Simulation summary

## SnAlMg4(101) surface in P4/mmm, 7.7-Å-thick slab
DFT (r2SCAN) results
mean nearest-neighbour distance: 2.842 Å
height difference between the highest and lowest nuclei in the film: 4.978 Å
minimum distance between any two atoms: 2.771 Å

## V3Ti(001) surface in Cmcm, 4.2-Å-thick slab
DFT (r2SCAN) results
mean nearest-neighbour distance: 2.393 Å
height difference between the highest and lowest nuclei in the film: 2.830 Å
minimum distance between any two atoms: 2.330 Å

## In2Pd(111) surface in Fm-3m, 11.0-Å-thick slab
DFT (r2SCAN) results
mean nearest-neighbour distance: 2.746 Å
height difference between the highest and lowest nuclei in the film: 8.999 Å
minimum distance between any two atoms: 2.738 Å

## SnVHfS6 in Cm, two-dimensional structure, 2 monolayers
r²SCAN+D3(BJ) results
mean nearest-neighbour distance: 2.445 Å
thickness t measured between outermost atomic centres: 8.854 Å
mean layer spacing: 5.825 Å

## HfSSe in C2/c, two-dimensional structure, layer count 1
HSE06+D3 results
mean nearest-neighbour distance: 2.573 Å
thickness t measured between outermost atomic centres: 3.171 Å
unit-cell edge length a: 6.376 Å
lattice parameter b: 7.358 Å

## Co2CaP2, film with its surfaces parallel to the (100) planes, approximately 8 Å thick, indexed in the ordered unit cell, with Ba on the outermost Ca sites
DFT-PBEsol results
mean nearest-neighbour distance: 2.328 Å
thickness t measured between outermost atomic centres: 6.899 Å
distance from a substituent to the closest unsubstituted atom of the slab: 3.147 Å

## Ir2Rh in I41/amd, (001) surface, 17.2 Å film
DFT (r2SCAN) results
mean nearest-neighbour distance: 2.664 Å
height difference between the highest and lowest nuclei in the film: 15.17 Å
minimum distance between any two atoms: 2.619 Å

## Al3Pt2Sr2(001) surface in C2/m, 12.9-Å-thick slab
DFT (r2SCAN) results
mean nearest-neighbour distance: 2.689 Å
height difference between the highest and lowest nuclei in the film: 11.46 Å
minimum distance between any two atoms: 2.484 Å

## Ti2NiP in P21/m, (100) surface, 9.1 Å film
DFT (r2SCAN) results
mean nearest-neighbour distance: 2.361 Å
height difference between the highest and lowest nuclei in the film: 7.768 Å
minimum distance between any two atoms: 2.224 Å

## Ag2YbSi2(100) surface in I4/mmm, 6.2-Å-thick slab
DFT (r2SCAN) results
mean nearest-neighbour distance: 2.543 Å
height difference between the highest and lowest nuclei in the film: 4.422 Å
minimum distance between any two atoms: 2.247 Å

## Pt3SSe2Te3 in Cm, two-dimensional structure, 2 monolayers
r²SCAN+rVV10 results
mean nearest-neighbour distance: 2.557 Å
thickness t measured between outermost atomic centres: 8.045 Å
mean layer spacing: 5.227 Å

## Pd3Pt4(010) surface in Immm, 9.8-Å-thick slab
DFT (r2SCAN) results
mean nearest-neighbour distance: 2.731 Å
height difference between the highest and lowest nuclei in the film: 7.874 Å
minimum distance between any two atoms: 2.690 Å

## Ag2RuSc3, film with its surfaces parallel to the (110) planes, approximately 9 Å thick, indexed in the ordered unit cell, with Cu on the outermost Ag sites
DFT-PBEsol results
mean nearest-neighbour distance: 2.687 Å
thickness t measured between outermost atomic centres: 6.850 Å
distance from a substituent to the closest unsubstituted atom of the slab: 2.627 Å

## PbSr2(001) surface in Pnma, 20.2-Å-thick slab
DFT (r2SCAN) results
mean nearest-neighbour distance: 3.378 Å
height difference between the highest and lowest nuclei in the film: 18.45 Å
minimum distance between any two atoms: 3.328 Å

## Sc6SiS5(010) surface in C2/m, 16.5-Å-thick slab
DFT (r2SCAN) results
mean nearest-neighbour distance: 2.582 Å
height difference between the highest and lowest nuclei in the film: 15.00 Å
minimum distance between any two atoms: 2.482 Å

## CaFePN in P4/nmm, (100) surface, 5.4 Å film
DFT-PBEsol results
mean nearest-neighbour distance: 1.911 Å
height difference between the highest and lowest nuclei in the film: 3.801 Å
minimum distance between any two atoms: 1.604 Å

## Ca2CdSb2 in Pnma, (001) surface, 8.7 Å film
hybrid DFT (HSE06) results
mean nearest-neighbour distance: 2.965 Å
height difference between the highest and lowest nuclei in the film: 6.462 Å
minimum distance between any two atoms: 2.806 Å

## La5CS4, film with its surfaces parallel to the (110) planes, ~13 Å slab cut parallel to {210} of the cubic parent structure, with Gd occupying the outermost La sites
DFT-PBEsol results
mean nearest-neighbour distance: 2.696 Å
thickness t measured between outermost atomic centres: 11.44 Å
distance from a substituent to the closest unsubstituted atom of the slab: 2.292 Å

## TiTa2Nb6 in C2/m, (001) surface, 20.1 Å film
DFT (r2SCAN) results
mean nearest-neighbour distance: 2.756 Å
height difference between the highest and lowest nuclei in the film: 19.00 Å
minimum distance between any two atoms: 2.584 Å

## BiRuPb2O6, film with its surfaces parallel to the (001) planes, approximately 8 Å thick, indexed in the ordered unit cell, with Sn on the outermost Pb sites
DFT-PBEsol results
mean nearest-neighbour distance: 2.028 Å
thickness t measured between outermost atomic centres: 7.391 Å
distance from a substituent to the closest unsubstituted atom of the slab: 2.134 Å

## Ta8Ni in I4/mmm, (110) surface, 6.7 Å film
DFT (r2SCAN) results
mean nearest-neighbour distance: 2.738 Å
height difference between the highest and lowest nuclei in the film: 4.420 Å
minimum distance between any two atoms: 2.668 Å

## Zr3C2N, (10-10) film, about 8 Å thick ({211} on the underlying cubic axes), with B for the outermost C
DFT-PBEsol results
mean nearest-neighbour distance: 2.238 Å
thickness t measured between outermost atomic centres: 7.867 Å
distance from a substituent to the closest unsubstituted atom of the slab: 2.313 Å

## HgAg2GeS3Se(010) surface in Cm, 7.9-Å-thick slab
hybrid DFT (HSE06) results
mean nearest-neighbour distance: 2.333 Å
height difference between the highest and lowest nuclei in the film: 8.031 Å
minimum distance between any two atoms: 2.145 Å

## PdTa2(001) surface in Fmmm, 12.8-Å-thick slab
DFT (r2SCAN) results
mean nearest-neighbour distance: 2.751 Å
height difference between the highest and lowest nuclei in the film: 10.54 Å
minimum distance between any two atoms: 2.733 Å

## UAs2(100) surface in P4/nmm, 7.8-Å-thick slab
DFT-PBEsol results
mean nearest-neighbour distance: 2.746 Å
height difference between the highest and lowest nuclei in the film: 6.001 Å
minimum distance between any two atoms: 2.654 Å

## GaCu2AgSc4(10-10) surface in R-3m, 6.7-Å-thick slab
DFT (r2SCAN) results
mean nearest-neighbour distance: 2.716 Å
height difference between the highest and lowest nuclei in the film: 5.476 Å
minimum distance between any two atoms: 2.561 Å

## Al3Ni2Mn, film with its surfaces parallel to the (110) planes, ca. 8 Å thick, outermost aluminum exchanged for indium
DFT-PBEsol results
mean nearest-neighbour distance: 2.464 Å
thickness t measured between outermost atomic centres: 7.014 Å
distance from a substituent to the closest unsubstituted atom of the slab: 2.546 Å

## Ca2Ni in Cmcm, (001) surface, 11.9 Å film
DFT (r2SCAN) results
mean nearest-neighbour distance: 2.679 Å
height difference between the highest and lowest nuclei in the film: 10.58 Å
minimum distance between any two atoms: 2.225 Å

## Bi6Y5La(010) surface in C2/m, 6.7-Å-thick slab
DFT (r2SCAN) results
mean nearest-neighbour distance: 3.134 Å
height difference between the highest and lowest nuclei in the film: 4.897 Å
minimum distance between any two atoms: 3.061 Å

## TaTlSe3(010) surface in Pnma, 7.2-Å-thick slab
hybrid DFT (HSE06) results
mean nearest-neighbour distance: 2.516 Å
height difference between the highest and lowest nuclei in the film: 6.920 Å
minimum distance between any two atoms: 2.342 Å

## CdPb2S3(100) surface in Immm, 8.0-Å-thick slab
DFT (r2SCAN) results
mean nearest-neighbour distance: 2.584 Å
height difference between the highest and lowest nuclei in the film: 6.824 Å
minimum distance between any two atoms: 2.444 Å

## TaMoS2Se2 in P2/m, sheet, 1 layer
r²SCAN+D3(BJ) results
mean nearest-neighbour distance: 2.466 Å
thickness t measured between outermost atomic centres: 3.212 Å
unit-cell edge length a: 3.330 Å
lattice parameter b: 5.775 Å